Within SevenNet-l3i5 (machine-learned potential), Sb at the Si position (site 2 of 3) in ordered Sn$_{0.0625}$Ge$_{0.75}$Si$_{0.1875}$ [P3m1, no. 156] (substitution level 1/9) is found to have a substitutional energy of 0.30 eV.
Within SevenNet-0 (machine-learned potential), Nb at the Ta position (site 1 of 3) in a sheet of Ta$_5$S$_8$ (substitution level 1/10) is found to have a substitutional energy of -0.02 eV.
Within GGA-PBEsol, Pt at the Au position in AuCu$_5$Zn$_2$ [Pbam, no. 55] (substitution level 1/4) is found to have a substitutional energy of -0.65 eV.
Sn at the Ta position (site 2 of 2) in Ta$_2$W$_3$TiC$_6$ [P4mm, no. 99] (substitution level 1/8) was studied in GGA-PBEsol, where its substitutional energy equals 5.54 eV.
Bi at the Cu position (site 1 of 2) in kesterite-type CZTS (substitution level 1/10) was studied in MACE-MPA-0 (machine-learned potential), where its substitutional energy equals 1.76 eV.
Sb at the Ge position (site 2 of 3) in Ti$_3$Nb$_3$Ge$_4$ [C2, no. 5] (substitution level 1/12) was studied in PET-OMAD-S (machine-learned potential), where its substitutional energy equals 1.24 eV.
Within GGA-PBEsol, Li substituting for Zn (4-fold site) in Sr2Zn3InAl4 [C222] (1 in 9) is found to have a substitutional energy of -0.09 eV.
Ga substituting for Pt (next to 6 Se) in Pt4S4Se3Te [P3m1] (1 in 12) was studied in r2SCAN+rVV10, where its substitutional energy equals -0.26 eV.
Within WC, As at the N position in Ba$_3$Si$_6$N$_2$O$_{12}$ [P$\bar{3}$, no. 147] (substitution level 1/4) (remark: doubtful: it includes the strain energy of another functional's geometry) is found to have a substitutional energy of 6.00 eV.
Within r2SCAN meta-GGA, Tl substituting for Cd in Mg2CdSe2Te [Cm] (1 in 6) is found to have a substitutional energy of 1.36 eV.
La at the Ce position in CeMnNi$_4$ [F$\bar{4}$3m, no. 216] (substitution level 1/4) was studied in r2SCAN meta-GGA, where its substitutional energy equals 0.64 eV.
Within optPBE-vdW, In substituting for Ga (8-fold site) in MgNi4Ga3 [R-3m] (1 in 12) is found to have a substitutional energy of 0.84 eV.
Zn substituting for Ni (next to 4 Al and 8 Ni) in ZrNi6Al [P4/mmm] (1 in 24) was studied in r2SCAN meta-GGA, where its substitutional energy equals -0.34 eV.
F at the O position (3-fold site) in ordered Hf$_{0.75}$Ti$_{0.25}$O$_2$ [P$\bar{4}$3m, no. 215] (substitution level 1/16) was studied in WC (remark: doubtful: it includes the strain energy of another functional's geometry), where its substitutional energy equals 0.94 eV.
Co at the Fe position in calcite-type iron borate (substitution level 1/8) was studied in r2SCAN meta-GGA, where its substitutional energy equals 1.71 eV.
As at the Sb position in Ga$_4$SnSb$_2$Se [I$\bar{4}$2m, no. 121] (substitution level 1/10) was studied in N12 (remark: doubtful: it includes the strain energy of another functional's geometry), where its substitutional energy equals -0.32 eV.